First-principles data

Task: estimate the r²SCAN+U result for CrF2 (Pbcn).
Answer: max. atomic moment 3.12 μ_B, saturation magnetization 1.22 T and FM stabilisation energy against the most favourable competing order 3 meV per magnetic atom
In the lab, CrF2 (P21/c) shows an ordered moment of 3.96 μB (for Cr, 4.2 K).

Q: What does r²SCAN0, of the electrons alone, at long wavelengths give for Cs2PbF6 (P-3m1)?
A: The optical anisotropy Δn is 0.023 and the index of refraction (n) is 1.491.

Task: estimate the r2SCAN result for HfSn3O8 (Cmmm) (temperature: 300).
Answer: highest principal lattice thermal conductivity (LTC) at room temperature from an r2SCAN phonon BTE calculation 36.69 W/mK, mean κ_lat at room temperature with no phonon–isotope scattering (r2SCAN phonon BTE) 30.51 W/mK, four-phonon scattering fraction for heat-carrying modes at room temperature from the Boltzmann transport equation with r2SCAN 3.8 %, mean free path above which phonons carry half of the heat at room temperature (Boltzmann transport, r²SCAN) 84.6 nm, lattice thermal conductivity κa at room temperature from r2SCAN BTE calculations 27.00 W/mK and lattice thermal conductivity along the b axis at room temperature (BTE, r2SCAN) 25.09 W/mK

Q: What does HSE06 give for LiNiCr(PO4)2 (Cm) (temperature: 300)?
A: The 4ph share of the total scattering rate of heat-carrying phonons at room temperature (HSE06 phonon BTE) is 6.7 % and the phonon mean free path at 50% cumulative lattice thermal conductivity at room temperature (BTE, HSE06) is 36.9 nm.

Q: What does r²SCAN+rVV10 give for Ca2(O2)F2 (C2/c)?
A: The shear modulus is 44 GPa and the Young's modulus is 115 GPa.

Q: What does r2SCAN give for LiAl5S8 (I-4m2)?
A: The B0 is 49 GPa.

Q: What does PBEsol give for ZrTi2GeN (Cmcm)?
A: The atomic volume is 14.2 Å³/atom.

Task: estimate the LDA result for HgInPb3Bi (P-6).
Answer: ρ 11.58 g cm⁻³, E_hull (compound itself excluded from the hull) 47 meV atom⁻¹ and electronic DOS g(EF) 0.54 per eV per atom

Task: estimate the r2SCAN result for the (112) PbBiZrNbO7 surface (P41).
Answer: surface energy 0.84 J/m^2

Task: estimate the isotropic Eliashberg theory in r²SCAN result for YPt2B2C (I4/mmm).
Answer: Tc (isotropic Migdal–Eliashberg) 19.5 K
In experiments on it, the superconducting temperature is 10 K (LuNi2B2C type).

Q: What does r²SCAN+rVV10 give for YTc2Si (Cmcm)?
A: The B0 is 121 GPa.

Task: estimate the r²SCAN+rVV10 result for K3V5O14 (P-1).
Answer: B0 22 GPa

Q: What does r²SCAN+U give for Co2Mn5O8 (P21)?
A: The atomic volume is 13.2 Å³/atom.

Task: estimate the r2SCAN result for VO2 (P-3m1) (remark: the magnetic order is undecided).
Answer: max. atomic moment 0.84 μ_B, saturation magnetization 0.35 T, magnitude of the spin polarisation of the Fermi-level density of states 100 % and FM stabilisation energy against the most favourable competing order 1 meV per magnetic atom

Q: What does r2SCAN give for Sc5As2Te4 (P2/m)?
A: The ΔHf is -1.51 eV per atom.

Task: estimate the r2SCAN result for Cu9Zn2Si2 (I-43m).
Answer: shear modulus 65 GPa and Young's modulus 170 GPa

Task: estimate the r²SCAN+rVV10 result for the (100) RbKPdP2 surface (Cmcm).
Answer: surface energy 0.54 J/m^2

Q: What does r²SCAN+U give for V2Mo3O14 (P2/c)?
A: The B0 is 63 GPa.

Q: What does r2SCAN give for ScAl4C4 (P-3m1)?
A: The B0 is 170 GPa.

Q: What does r2SCAN give for the (130) LaWB4 surface (Cmmm)?
A: The electron work function is 3.78 eV.

Q: What does r2SCAN give for M′-SmTaO4?
A: The highest principal lattice thermal conductivity (LTC) at 600 K from an r2SCAN phonon BTE calculation is 4.52 W/mK.

Task: estimate the HSE06 result for KInThCl6 (P-62c).
Answer: calculated minimum direct energy gap 3.61 eV

Q: What does r2SCAN give for SrNi9 (P-3) (remark: the magnetic order is undecided)?
A: The max. atomic moment is 0.80 μ_B, the saturation magnetization is 0.00 T, the magnitude of the spin polarisation of the Fermi-level density of states is 0.00 % and the FM stabilisation energy against the most favourable competing order is -1 meV per magnetic atom.

Task: estimate the r2SCAN result for SiSeS (C2/m).
Answer: atomic volume 28.7 Å³/atom

Q: What does r2SCAN give for the (110) surface of Ba3Al7Si16 (P-43n)?
A: The surface energy is 0.89 J/m^2.

Q: What does r2SCAN give for GaSbO4 (P-421m)?
A: The shear modulus is 111 GPa and the Young's modulus is 284 GPa.

Task: estimate the r²SCAN with the coupling to phonons result for Mg3B4O (P3m1).
Answer: Sommerfeld constant γ from r2SCAN 6.74 mJ/(mol K²)

Task: estimate the r2SCAN result for Ti2Cu3 (I4/mmm) (remark: the magnetic order is undecided).
Answer: net magnetization 0.00 Bohr magnetons per atom

Q: What does r²SCAN+rVV10 give for K3LiMg2Ge2O8 (Pca21)?
A: The ρ is 3.20 g cm⁻³, the E_hull (compound itself excluded from the hull) is 25 meV atom⁻¹ and the energy of cohesion is 4.69 eV per atom.

Task: estimate the r2SCAN result for BeGeN2 (P-4m2).
Answer: B0 215 GPa

Task: estimate the r²SCAN+U, with independent particles result for CuPdO2 (Pmmm).
Answer: 365 nm k value of the film 0.57 and optical constant n of the film at a wavelength of 365 nm 2.39

Q: What does r²SCAN, with independent particles give for Re8CuAl5 (P4/mmm)?
A: The 365 nm k value of the film is 3.49 and the optical constant n of the film at a wavelength of 365 nm is 4.21.